Calculated properties

Crystal, Space group, Method, DOS within ~0.2 eV of EF [states/eV per atom]
Y5C, R-3m, r2SCAN, 1.127
AuPd2AgSn2, P3m1, AM05, 0.334